Calculated properties

| Compound | Space group | Method | Result |
|---|---|---|---|
| K4ZnBi2 | C2221 | r2SCAN shifted to the HSE06 gap+SOC | RI at 589 nm (along a) 3.11; refractive index nb at 589 nm 2.88; nc(589 nm) 3.90 |
| Ba2ScTaSe6 | R-3m | r2SCAN+rVV10 | ε2 at 3 eV excluding the intraband (Drude) term 5.7; ε2 at 5 eV excluding the intraband (Drude) term 6.8 |
| Cs3Mn2Br2Cl5 | #139 | r2SCAN+U+rVV10 | electric field gradient Vzz at Mn -0.95 ×10²¹ V/m²; EFG asymmetry parameter η at the Mn site 0.00; Mn quadrupolar coupling constant CQ (absolute value) 7.54 MHz; highest Mn NQR frequency 2.26 MHz; electric field gradient Vzz at Br 12.8 ×10²¹ V/m²; EFG asymmetry parameter η at the Br site 0.00 |
| Y4Ni2InGe4 | C2/m | r²SCAN | average interband dielectric loss factor ε″ over the 800–2500 nm band 25 |
| MgNi2F6 | #162 | r2SCAN+U | n(Ni 3d) per atom summed over filled states 8.1; barycentre of the filled part of the Ni 3d band referenced to the valence band edge Ev -1.53 eV; n(F 2p) per atom summed over filled states 5.8; barycentre of the filled part of the F 2p band referenced to the valence band edge Ev -2.99 eV |
| La6Co13Tl | I4/mcm | r²SCAN | DOS at EF 0.68 per eV per atom |
| Pt3Sn2Bi | #63 | r²SCAN | N(EF) with SOC 0.40 per eV per atom |
| Ca2Cu3AuGe4 | #115 | r²SCAN | average Bader volume of Ca 13.7 Å³; average Bader volume of Cu 15.8 Å³; average Bader volume of Au 23.4 Å³; average Bader volume of Ge 20.4 Å³ |